thermal ALD of MoSi2 on Si-terminated hexagonal MoSi2(10-11) by sequential exposure to MoBr4, SiH4 and H2, doses: 10 Pa for 2 s then 100 Pa for 10 s then 100 Pa for 10 s, with 5 s purges | a mean-field microkinetic model on optB88-vdW//rev-vdW-DF2 (worse than guessing on published processes) (remark: this model missed its lab check; growth from the precursor alone may be false; some by-products' volatility is assumed; saturation is unsure, as dense layers rebuild the surface; self-limited growth; the amount may depend on the film's assumed reach) | net areal density of Mo atoms added per cycle at 300 °C: 15 atoms/nm² | net areal density of Si atoms added per cycle at 300 °C: 30 atoms/nm² | net areal density of Mo atoms added per cycle at 400 °C: 17 atoms/nm² | net areal density of Si atoms added per cycle at 400 °C: 33 atoms/nm²